Formula, Symmetry, System, Theory, Remark, Result
amorphous SiO₂ with 4.1 OH/nm², -, "tetrakis(ethylmethylamido)hafnium adsorbed on a full inhibitor layer of acetic acid (bound by AcOH + OH* → C2H3O2* + H2O; 3.4 per nm²), less one molecule per cell,, 10 Pa gas pressure, 1.45 nm² cell", transition-state theory on r2SCAN+rVV10, not checked against measurements; one patch of a glass that a learned potential made; the slab has a lower form; with estimated vibrations, "log₁₀ of the equilibrium fractional surface coverage of the undissociated molecule at 250 °C, reactions excluded -12.5"
silicon, Fd3̄m, "Al_i at the Lomer dislocation, Burgers vector 1/2⟨110⟩, line along ⟨110⟩, glide plane (001), core structure: 5/7 ring, one defect per 15.4 Å of line", HSE06 on r2SCAN geometries, the same calculation in r2SCAN missed its lab check; the crystal between the cell's cores is strongly sheared, "dislocation binding energy with the Fermi level at the middle of the band gap, positive if attractive, defect charge +1 in the bulk and -1 at the dislocation core 1.45 eV; defect–dislocation binding energy for q = +1, positive for attraction 1.26 eV"
tetragonal (P42/nmc) Hf0.25Zr0.75O2 with Sr on 3.12% of the cation sites and compensating vacancies on 1.56% of the O sites, -, "stress-free, one quasi-random Zr24Hf7SrO63 cell", GGA-PBEsol, "the same calculation in r2SCAN+rVV10 missed its lab check; the tetragonal cell is distorted, and is tetragonal only on average", "⟨ε^S⟩, static relative permittivity 37.1; minimum principal static dielectric constant (clamped, constant strain) 27.0; intermediate principal value of the clamped static dielectric tensor 41.0; maximum principal value of the clamped static dielectric tensor (constant strain) 43.4"
wurtzite aluminum nitride, -, "nickel interstitial (Niᵢ), q = +2, S = 2/2, without phonon–carrier scattering, orientational average", r2SCAN + T-matrix and Boltzmann transport, this method missed its lab check on dopants that give free carriers; the defect's scattering is probably a little low; leaves out scattering by the defect's spin or reorientation, "κ_lat(300 K) at a defect concentration of 1×10¹⁷ cm⁻³ 344 W/mK; 300 K lattice thermal conductivity at a defect density of 1E18 cm-3 337 W/mK; 300 K lattice thermal conductivity at a defect density of 1E19 cm-3 289 W/mK; κph (T = 300 K, N_def = 1 × 10²⁰ cm⁻³) 154 W/mK; 300 K lattice thermal conductivity at a defect density of 1E21 cm-3 52.2 W/mK"